Simulation summary

## Tm4MnS7 (Cm)
GGA-PBE results
E_f: -2.08 eV per atom

## Sc2HfO5 (Cmc21)
GGA-PBEsol results
E_f: -3.64 eV per atom